Simulation summary

With r2SCAN meta-GGA, we obtain for Cu2ZnZrS4 in Pmn21 a hole mass (harmonic mean over directions) of 1.079 m_e.
Calculations on Rb2K2MgBi2 in R-3m (on the lattice of Rb2K2CdBi2) with HSE06 hybrid DFT yield a calculated band gap of 0.71 eV.
Calculations on GaAlPSb in P3m1 (+1.12% shear strain between [0001] and [11-20]) with r2SCAN meta-GGA yield a mean distance to the nearest neighbour of 2.452 Å, a shortest distance from Ga to its first shell of neighbours of 2.471 Å and a longest distance from Ga to its first shell of neighbours of 2.649 Å.
With r²SCAN+D3(BJ), we obtain for monoclinic TiHfZrTaSe₈ in #8 (at 2 gigapascals) a volume of 22.4 Å³/atom.
With GGA-PBEsol, we obtain for orthorhombic Al₅N₃O₃ in #25 (remark: without LO-TO splitting) a top optical phonon of 1004 cm-1.
Calculations on cubic Pu₄As₃P in #221 (+1.5% (001) biaxial strain) with GGA-PBEsol yield a calculated band gap of 0.00 eV.
With GGA-PBEsol, we obtain for hexagonal CrW₃C₂N₂ in #187 an energy of formation of -0.31 eV/atom.
Calculations on tetragonal Al₄Co₅ in #139 (cell parameters taken from Fe₄Co₅) with HSE12s yield a net moment of 0.84 μB/atom.